HSE06 gives delta-O3SiSr a calculated minimum vertical gap between the valence and conduction bands of 6.19 eV and a calculated band gap in the presence of spin-orbit coupling of 6.19 eV.